DFT results

- Co1 Mn1 Sn4 [I422]: WC DOS within ~0.2 eV of E<sub>F</sub> 0.728 states/eV per atom, spin polarization P close to the Fermi level -36.27 %, largest local magnetic moment (spin contribution) 2.522 Bohr magnetons